Computed values

Within transition-state theory on r²SCAN+rVV10 (no better than guessing on published processes), the initial uptake of tricarbonyl(trimethylenemethane)ruthenium after the inhibitor CF3COOH (100 Pa; a full layer wherever it stays) on bare Ru(0001) against SiOCH (modelled by methylated amorphous SiO2 with 2.8 Si-CH3 and 1.4 OH per nm²) (precursor at 10 Pa) (remark: this method missed its lab check on sticking probabilities; first steps on ideal surfaces, not a film's selectivity; one patch of a glass that a learned potential made; the slab may have a lower form; this approach missed its lab check on selectivity) is found to have an orders of magnitude by which uptake on Ru(0001) is faster than on SiOCH at 150 °C of -26.9.